At the r2SCAN+rVV10 level, a Cl atom (bonded to Si; one of 2 alike) of intact adsorbed SiMeCl3 on Ir(111), with a quarter layer of O in fcc hollows (2×2) (coverage 0.98 per nm²) (remark: at best metastable, as a reacted form is lower) shows a length of the Cl–Si bond of 2.04 Å and a height z (z = 0 at the top heavy atom of the adsorbate-free surface) of 4.6 Å.
According to r²SCAN, the (C_i + Ge_C) complex in diamond (C) (charge state -1, Cs symmetry) (remark: the defect has a further local mode, which wasn't calculated) has a shortest C–C bond length at the defect of 1.323 Å and a net integrated spin magnetization of 1 μB.
At the HSE06 level, the (Li_i + Y_Hf) complex in baddeleyite-type HfO2 (charge -1, spin 1/2, about C1 symmetry, nucleus: Hf with 7 O at 2.05 to 2.26 Å, 5.62 Å from the atom with the most spin) (remark: hardly checked against measurements for such a metal; this charge is never the stable one; the orbital term is left out, and may be large; the isotropic part lacks core polarization) shows a ¹⁷⁷Hf principal hyperfine coupling constant (smallest in magnitude) of 16.7 MHz, a ¹⁷⁷Hf HFC principal value A_ii (second largest in magnitude) of 17.8 MHz and a ¹⁷⁷Hf A-tensor eigenvalue of largest magnitude of 18.3 MHz.
According to r2SCAN with semicore states, an O atom (bonded to 1 In and 2 Ga at 1.84 to 2.23 Å) in amorphous In-Ga mixed oxide with a molar In-to-Ga ratio of 1:1 (pristine, quenched model 7) (remark: such values missed their lab check; a learned potential made the glass) has an electric quadrupole coupling constant C_Q of the O-17 nucleus of 4.96 MHz.
At the transition-state theory with Eckart tunneling on ωB97M-V//ωB97X-D3(BJ) level, the gas-phase conversion of Sn(CH3)4 to Sn(NH2NH)(CH3)3 via protonolysis by N2H4 with release of CH4 (remark: this method missed its lab check on rates) shows a log10(k_∞/cm³ molecule⁻¹ s⁻¹) at 100 °C of -36.8, a log10(k_∞/cm³ molecule⁻¹ s⁻¹) at 200 °C of -31.9, a log10(k_∞/cm³ molecule⁻¹ s⁻¹) at 300 °C of -28.6 and a log10(k_∞/cm³ molecule⁻¹ s⁻¹) at 400 °C of -26.2.
At the RPBE level, a single Ge adatom on bare TiN(111), ending in Ti (remark: not checked against measurements; the program warned about an electronic state; the slab's magnetism may be an artefact) shows an adsorption energy referenced to the isolated gas-phase atom (negative if bound) of -4.290 eV.
At the RPBE ΔSCF on r2SCAN+rVV10 geometries level, a C atom (bonded to H and 2 C, and to Si of the surface) of intact adsorbed CoCp2 on bare, unpassivated NiSi(010) (space group No. 62, Pnma setting, b shortest) (θ = 0.89 nm⁻²) (remark: not checked against measurements; the thin slab distorts; the surface is metastable, as it has a lower form; partly dissociated, with a bond stretched by over 18%; a bond of the surface opens) shows a shift in C 1s core ionisation energy (binding energy plus adsorbate-free surface work function) relative to carbon attached to 4 H in CH4 gas of -2.01 eV.
At the r²SCAN level, an O atom (bonded to 2 Ga and 1 Zn; 3.14 Å from the defect) at interstitial H (charge -1; as a hydroxyl; nearest metals Ga at 2.4 Å, Ga at 2.5 Å, Ga at 2.5 Å, Ga at 2.6 Å and Zn at 2.6 Å) in amorphous Ga-Zn mixed oxide with a molar Ga-to-Zn ratio of 5:1 (remark: not checked against measurements; a learned potential made the glass; metals trap two of the electrons; includes a lasting rearrangement of the glass; without the cell's charged background, about 0.2 eV higher per unit of positive charge; with the core hole its sign may differ) shows an initial-state chemical shift of the O 1s binding energy from its mean in the defect-free film of -0.41 eV and an initial-state O 1s core-level shift (CLS) from the same atom's binding energy in the pristine structure of 0.02 eV.
At the binary-encounter-Bethe (BEB) theory on Hartree-Fock orbitals with an ωB97M-V threshold level, gaseous AlMe(hfac) (name: (hexafluoroacetylacetonato)(methyl)aluminium) (remark: this method missed its lab check) shows a maximum total ionisation cross section by electron impact of 20.0 Å².
At the r2SCAN+rVV10 level, initially bare Si0.5Ge0.5(100), with buckled dimers (p(2×2)), after adsorbing 4.9 H per nm² (1.23 nm² cell) (remark: one random arrangement of the alloy) shows a mean Bader charge before modification of surface Si bonded to 1 H of the added atoms of 0.03 e, a post-modification mean Bader charge of surface Si bound to 1 added H of 0.86 e, an average intact back-bond distance to Ge and Si prior to modification, for surface Si subsequently coordinated by 1 added H of 2.380 Å and a mean bond length of the unbroken Si–Ge and Si–Si backbonds after surface modification (surface Si bound to 1 of the added H atoms) of 2.397 Å.
At the r2SCAN+rVV10//rev-vdW-DF2 level, scission of surface-bound CH3C into surface-bound CH3 and a carbon adatom on the Co/Si termination of CoSi2(110) (remark: the same calculation in rev-vdW-DF2 missed its lab check) shows a forward activation barrier from the adsorbed reactant of 2.11 eV.
According to r2SCAN with semicore states, an O atom (bonded to 1 In and 3 Zn at 1.96 to 2.14 Å) in amorphous In-Zn mixed oxide with a molar In-to-Zn ratio of 1:3 (pristine, quenched model 7) (remark: such values missed their lab check; a learned potential made the glass) has an electric quadrupole coupling constant C_Q of the O-17 nucleus of 1.75 MHz.